Compound; Functional; Remark; Result; experiment
film of cubic hafnium oxide (110) on beryllium sulfide (110); r2SCAN+rVV10 with HSE06 band edges; -; "VBM of HfO2 relative to BeS -3.37 eV; CBM of HfO2 relative to BeS -2.02 eV"; -
film of zinc silicon arsenide (100) on magnesium germanium phosphide (100), fit 2; r2SCAN+rVV10 with dielectric-dependent hybrid r2SCAN band edges; not checked against measurements; "VBM of ZnSiAs2 relative to MgGeP2 0.77 eV; CBM of ZnSiAs2 relative to MgGeP2 0.28 eV"; -
film of cobalt(II) fluoride (100) on tellurium dioxide (100); r2SCAN+rVV10 with HSE06 band edges; -; "VBM of CoF2 relative to TeO2 -0.48 eV; CBM of CoF2 relative to TeO2 0.36 eV"; -
film of silicon(110) on AlInP2(112) [zincblende (110)], fit 2; hybrid DFT (HSE06); not checked against measurements; "VBM of Si relative to AlInP2 0.36 eV; CBM of Si relative to AlInP2 -0.69 eV"; -
film of InGaAs2(112) [zincblende (110)] on cubic lanthanum oxide (110); r2SCAN+rVV10 with HSE06 band edges; -; "VBM of InGaAs2 relative to La2O3 2.89 eV; CBM of InGaAs2 relative to La2O3 -1.46 eV"; -
film of CsAuCl3(001) on zinc thiogallate (100); r2SCAN+rVV10 with HSE06 band edges; -; "VBM of CsAuCl3 relative to ZnGa2S4 2.42 eV; CBM of CsAuCl3 relative to ZnGa2S4 -0.31 eV"; -
R-3m Sr2NBr(0001) on P3121 BiPO4(0001); r2SCAN+rVV10 with HSE06 band edges; -; VBM of Sr2NBr relative to BiPO4 3.19 eV; -
I-42d MgGeAs2(110) on I-42d MgSiAs2(110); r2SCAN+rVV10 with HSE06 band edges; not checked against measurements; "VBM of MgGeAs2 relative to MgSiAs2 0.22 eV; CBM of MgGeAs2 relative to MgSiAs2 -0.02 eV"; -
film of tungsten diselenide (0001) on silver zinc tin sulfide (001); r2SCAN+rVV10 with HSE06 band edges; -; "VBM of WSe2 relative to Ag2ZnSnS4 0.15 eV; CBM of WSe2 relative to Ag2ZnSnS4 0.24 eV"; -
film of magnesium bismuthate (110) on tetragonal barium titanate (110); r2SCAN+rVV10 with HSE06 band edges; -; "VBM of Bi2MgO6 relative to BaTiO3 -0.40 eV; CBM of Bi2MgO6 relative to BaTiO3 -2.61 eV"; -
film of Ca3GeO(001) on ScAuSn(110); r2SCAN+rVV10 with HSE06 band edges; -; "VBM of Ca3GeO relative to ScAuSn 0.41 eV; CBM of Ca3GeO relative to ScAuSn 0.86 eV"; -
film of InGaP2(112) [zincblende (110)] on Ga2AsP(100) [zincblende (110)], fit 3; r2SCAN+rVV10 with HSE06 band edges; not checked against measurements; "VBM of InGaP2 relative to Ga2AsP -0.19 eV; CBM of InGaP2 relative to Ga2AsP -0.17 eV"; -
P-3m1 La2O3(0001) on P63/mmc YSF(0001); r2SCAN+rVV10 with HSE06 band edges; -; "VBM of La2O3 relative to YSF -0.37 eV; CBM of La2O3 relative to YSF 1.37 eV"; -
film of silica(101) (I-42d) on CaMg2Sb2(10-11); r2SCAN+rVV10 with HSE06 band edges; -; "VBM of SiO2 relative to CaMg2Sb2 -5.41 eV; CBM of SiO2 relative to CaMg2Sb2 1.24 eV"; -
film of Nb2Se9(010) on indium monoselenide (0001) (P63/mmc); r2SCAN+rVV10 with HSE06 band edges; -; "VBM of Nb2Se9 relative to InSe -0.15 eV; CBM of Nb2Se9 relative to InSe 0.22 eV"; -
film of gallium phosphide (110) on AlGaAs2(112) [zincblende (110)], fit 2; r2SCAN+rVV10 with dielectric-dependent hybrid r2SCAN band edges; not checked against measurements; "VBM of GaP relative to AlGaAs2 -0.26 eV; CBM of GaP relative to AlGaAs2 0.18 eV"; -
film of zinc indium telluride (100) on boron phosphide (100); r2SCAN+rVV10 with HSE06 band edges; -; "VBM of ZnIn2Te4 relative to BP 0.25 eV; CBM of ZnIn2Te4 relative to BP -0.26 eV"; -
film of beryllium telluride (100) on Ga2AsP(001) [zincblende (100)], fit 4; r2SCAN+rVV10 with dielectric-dependent hybrid r2SCAN band edges; not checked against measurements; "VBM of BeTe relative to Ga2AsP 0.21 eV; CBM of BeTe relative to Ga2AsP 1.09 eV"; -
Pa-3 SrN2O6(110) on I4/m Ga2Te5(101); r2SCAN+rVV10 with HSE06 band edges; -; "VBM of SrN2O6 relative to Ga2Te5 -4.26 eV; CBM of SrN2O6 relative to Ga2Te5 0.03 eV"; -
film of barium orthostannate (001) on BaB2Se6(001); r2SCAN+rVV10 with HSE06 band edges; -; "VBM of Ba2SnO4 relative to BaB2Se6 0.76 eV; CBM of Ba2SnO4 relative to BaB2Se6 2.59 eV"; -
film of iron disulfide (100) on Ca2ZnN2(001); r2SCAN+rVV10 with HSE06 band edges; -; "VBM of FeS2 relative to Ca2ZnN2 -1.64 eV; CBM of FeS2 relative to Ca2ZnN2 -1.00 eV"; -
film of KNdS2(10-14) on CaMg2As2(10-11); r2SCAN+rVV10 with HSE06 band edges; 4f levels left out; "VBM of KNdS2 relative to CaMg2As2 -1.81 eV; CBM of KNdS2 relative to CaMg2As2 -0.58 eV"; -
film of cubic zinc sulfide (110) on zinc germanium phosphide (110); hybrid DFT (HSE06); not checked against measurements; "VBM of ZnS relative to ZnGeP2 -1.26 eV; CBM of ZnS relative to ZnGeP2 0.28 eV"; -
Pm-3m LaAlO3(110) on Pm-3m SrTiO3(110); r2SCAN+rVV10 with HSE06 band edges; -; "VBM of LaAlO3 relative to SrTiO3 -0.13 eV; CBM of LaAlO3 relative to SrTiO3 1.40 eV"; the interface of SrTiO3 with LaAlO3: valence band offset = 0.35 eV (SrTiO3's edge is the higher, LaAlO3 film grown by molecular beam epitaxy on SrTiO3, core-level photoemission)